{"formula": "beta-Ga2O3", "sg": "C2/m", "case": "Ca on Ga's site next to a vacancy of O, charge +2, spin 1/2, on the Ga site with 4 O at a mean 1.84 Å and the O site with 3 Ga at a mean 1.91 Å, about C1 symmetry, nucleus: Ga with 6 O at 1.92 to 2.08 Å, 2.06 Å from the atom with the most spin", "xc": "DFT-HSE06", "remark": "the isotropic part lacks core polarization", "isotropic ⁶⁹Ga hyperfine coupling a [MHz]": -47.9, "axial ⁶⁹Ga hyperfine coupling b (A∥ = a + 2b) [MHz]": -0.26}
{"formula": "Si-terminated ZrSi₂(021) surface with one Si atom at 5.6 Å depth replaced by Ti", "case": "axes c < a < b, Ti relaxes off the site", "xc": "BEEF-vdW on rescaled rev-vdW-DF2 geometries", "remark": "the same calculation in rev-vdW-DF2 missed its lab check on pure metals", "substitution energy (Ti taken from solid Ti, Si returned to solid Si) [eV]": 1.07}
{"formula": "gaseous SnF(NH2)2", "case": "name: diamidofluorotin", "xc": "binary-encounter-Bethe (BEB) theory on G0W0 levels//ωB97X-D3(BJ)", "remark": "not checked against measurements", "electron-impact ionization rate coefficient (Maxwellian electrons, kT = 2 eV) [m³/s]": 3.2e-16, "electron-impact ionization rate coefficient (Maxwellian electrons, kT = 3 eV) [m³/s]": 2.4e-15, "electron-impact ionization rate coefficient (Maxwellian electrons, kT = 5 eV) [m³/s]": 1.5e-14, "electron-impact ionization rate coefficient (Maxwellian electrons, kT = 10 eV) [m³/s]": 7.3e-14}
{"formula": "ordered Hf₀.₅Zr₀.₅O₂", "sg": "Pc", "case": "Hᵢ–Sc_Hf center, polar orthorhombic phase, Hf and Zr in alternate (001) planes, charge +1, spin 1/2, about C1 symmetry, nucleus: H with 1 O at 0.98 Å, 1 Sc at 2.28 Å and 1 Zr at 2.49 Å, part of the defect, 3.14 Å from the atom with the most spin", "xc": "DD-PBE0 on HSE06 geometries", "isotropic ¹H hyperfine coupling a [MHz]": -0.24, "axial ¹H hyperfine coupling b (A∥ = a + 2b) [MHz]": 1.91, "net spin on the atom (in its Voronoi cell) [electrons]": 0.000}
{"formula": "4H-SiC(0001) slab with one OH adsorbed on every first-layer Si atom", "case": "band of the Si-O stretch of OH bonded to Hf and Si (2 modes per cell) at the reacting site after the step O-H* + HfCl4 → O-HfCl3* + HCl, 1.0 nm² cell", "xc": "r²SCAN+rVV10", "remark": "not checked against measurements; an idealized termination; the product may have lower forms", "infrared intensity (per cell, field normal to the surface) [km/mol]": 25}
{"formula": "amorphous oxide of In and Ga in the atomic ratio 1:2", "case": "Ga atom (bonded to 4 O; to 5 O without the defect; 2.25 Å from the defect) at an O vacancy (charge +2; the missing O was bonded to 2 In and 2 Ga; nearest metals In at 2.0 Å, Ga at 2.3 Å, Ga at 2.4 Å, In at 2.5 Å and In at 3.5 Å)", "xc": "DFT-r2SCAN", "remark": "not checked against measurements; a learned potential made the glass; without the cell's charged background, about 0.2 eV higher per unit of positive charge; with the core hole its sign may differ", "initial-state Ga 1s binding-energy shift (relative to its element's mean in the defect-free film) [eV]": 0.06, "initial-state Ga 1s binding-energy shift (relative to the same atom without the defect) [eV]": 0.22}
{"formula": "β-ZrF₄ (1̄11) facet", "case": "reaction Zr(HCOO)2* + F* + HCOOH(g) → Zr(HCOO)3* + HF(g) at a top Zr atom (originally bonded to 6 F), 1.80 nm² cell", "xc": "RPBE//r²SCAN+rVV10", "remark": "not checked against measurements", "reaction energy of the ligand's uptake [eV]": 0.43}
{"formula": "a rearranged form of bare monoclinic ZrO2(001), after replacing 5.6 O per nm² by 2 Cl each", "case": "1.07 nm² cell", "xc": "rev-vdW-DF2//r²SCAN+rVV10", "remark": "a rebuilt layer, which a real surface needn't reach", "shift of the vacuum level from the unmodified surface (against the potential deep in the slab) [eV]": 0.75}